Computed values

Crystal & Symmetry & Case & Method & Remark & Surface energy [J/m2] \\
\hline
K2Li4Lu4O9 & C2/m & (1 0 -1)-oriented surface & r2SCAN & - & 1.00 \\
Y4Si3H4Br4F10 & C2/m & (1 1 -2)-oriented surface & r2SCAN & may be polar & 0.33 \\
Ir3AlGe3 & P41212 & (2 1 3)-oriented surface & r2SCAN & may be polar & 1.72 \\
Sn3As4 & P-43m & (411) surface & r2SCAN+rVV10 & may be polar & 0.74 \\
ThCu2P2 & P-3m1 & (10-11)-oriented surface & r2SCAN & - & 0.70 \\
Bi2PTe3I2Br & Cm & (0 2 1)-oriented surface & r2SCAN+rVV10 & - & 0.40 \\
Ba4MgGe2N6 & Fddd & (0 1 2)-oriented surface & r2SCAN & - & 0.82 \\
CaGeO3 perovskite & Pnma & (021) surface & r2SCAN & - & 1.28 \\
PtPb & P63/mmc & (11-20)-oriented surface & r2SCAN & - & 0.81 \\
MgCd2As2 & I41/acd & (1 1 4)-oriented surface & r2SCAN+rVV10 & perhaps lowered by a distortion & 0.70 \\
Ba3Pd2 & P-3m1 & (0001)-oriented surface & r2SCAN & - & 0.23 \\
SmAcBe2O5 & C2 & (3 1 -2)-oriented surface & r2SCAN & - & 1.34 \\
Rh2Ga9 & I4/m & (211) surface & r2SCAN & perhaps lowered by a distortion & 0.53 \\
Cs6PtBi2 & R-3m & (02-21)-oriented surface & r2SCAN & perhaps lowered by a distortion & 0.18 \\
ScNb2MoC3H & R3m & (01-15) surface & PBEsol & - & 2.02 \\
FeSn2SbO8 & Immm & (1 3 0)-oriented surface & r2SCAN+U & may be polar & 1.52 \\